PBE predicts that cubic BaZrO3 (space group Pm-3m) has a bulk modulus of 149 GPa.

PBEsol gives ZrGeO4 (space group No. 65) a bulk modulus of 218 GPa. In the lab, ZrGeO4 (I41/a) shows a bulk modulus of 238 GPa.

PBEsol predicts that LaYAl2O6 (space group No. 164) has a bulk modulus of 168 GPa.

PBE+D3(BJ) gives InSbSe2Te (space group No. 160) (with the lattice vectors of BiSbSe2Te) a bulk modulus of 23 GPa.